SbAs5S3Se6 [Cm, #8] by DFT (LDA) (remark: doubtful: it includes the strain energy of another functional's geometry) → ΔH_mix relative to Sb2SSe2 (R-3m) and As2SSe2 (R-3m) 13.06 meV per atom